Simulation summary

Q: What does HSEsol give for Co2IrRh in I-4m2?
A: The electronic DOS in a window of about ±0.2 eV centered on the Fermi energy is 0.634 states/eV per atom, the spin polarisation near the Fermi level is 9.52 % and the maximum site-projected spin moment is 2.250 μ_B.